Compound, Space group, Case, Method, Result
triclinic AsNbO4, P-1, -, r2SCAN+rVV10, lattice constant a 5.117 angstrom; b lattice parameter 5.119 angstrom; c-axis length 6.743 angstrom
trigonal ordered Sn0.5Ge0.5Se0.5Te0.5, P3m1, -, r2SCAN, lattice constant a 4.206 angstrom; c-axis length 21.99 angstrom
monoclinic Pt2CuS4, P2/m, "Pd_Cu, 1 in 4", r2SCAN, "lattice constant a 6.220 angstrom; b lattice parameter 6.963 angstrom; c-axis length 6.443 angstrom; ⟨dNN⟩ (dopant site, 4-fold coordination) 2.368 angstrom; volumetric strain based on volume per atom 0.834 %"
monoclinic ordered Ga0.6Al0.4Sb, C2, "B_Al, 1 in 8", r2SCAN, "lattice constant a 13.63 angstrom; b lattice parameter 6.108 angstrom; c-axis length 9.642 angstrom; ⟨dNN⟩ (dopant site, 4-fold coordination) 2.361 angstrom; volumetric strain based on volume per atom -2.312 %"